Simulation summary

Compound  Symmetry  Method  Atomic volume [A^3/atom]
Ba2AuO2Br  R-3m  r2SCAN+rVV10  27
Sc3AlO  Pm-3m  r2SCAN+rVV10  17